Simulation summary

H2InBr5 (P1) | HSE06+D3(BJ) | energy of formation: -0.74 eV per atom
SrBe2PAs (I4mm) | HSE06 hybrid DFT | energy of formation: -0.75 eV per atom
TiIrRuCu (Pmmm) | r2SCAN meta-GGA | resistivity at 300 K: 20.5 μΩ cm
Ca4BiTe2Br (I4/mmm), pressurized to 0.5 GPa | MACE-MPA-0 (machine-learned potential) (remark: without LO-TO splitting) | top optical phonon: 172 cm⁻¹
Ge2N2O (Cmc2_1), +3% axial strain along [010] at fixed cross-section | revPBE0 | calculated band gap: 5.12 eV
Zr4C2SbS (P-6m2) | SevenNet-0 (machine-learned potential) | volume: 17.0 Å³ per atom
CaBeZnTe3 (P3m1) | PET-MAD-S 1.6 (machine-learned potential) | volume: 30.8 Å³ per atom
Rh5Ir (P4/mmm) | rSCAN | density of states within about 0.2 eV of the Fermi level: 1.182 states/eV per atom
CsCuTe (P-6m2) | r2SCAN meta-GGA | lowest optical phonon at the zone centre (negative if imaginary): 61.38 cm⁻¹ | mean lattice thermal conductivity at 300 K: 2.242 W/(m K) | lattice thermal conductivity across the c axis at 300 K: 2.597 W/(m K) | lattice thermal conductivity along the c axis at 300 K: 1.532 W/(m K) | mean lattice thermal conductivity at 300 K with a single isotope of each element: 2.255 W/(m K)
BaNiBr6 (R-3m) | PET-MAD-S 1.6 (machine-learned potential) (remark: without LO-TO splitting) | top optical phonon: 265 cm⁻¹
CsHO (Cmc2_1), (001)-plane biaxial strain: -3% | evGW0@r2SCAN | calculated band gap: 6.67 eV
Mn2Fe2PdPt (P2/m) | DFT (PBEsol) (remark: not the ground state) | net moment: 2.08 μB per atom
ScSbSe3 (P2_1/m) | r2SCAN meta-GGA | bulk modulus: 23 GPa
MnZnTe2 (P-4m2) | B1WC | net moment: 0.00 μB per atom
SrGeF6 (Fm-3m) | r2SCAN meta-GGA | lowest optical phonon at the zone centre (negative if imaginary): -29.28 cm⁻¹ | mean electronic relative permittivity: 1.792 | long-wavelength refractive index (mean over directions): 1.339 | birefringence (extraordinary less ordinary index): 0.000
ordered CsMg0.5Zn0.5AgSe2 (C222) | DSH | calculated band gap: 3.71 eV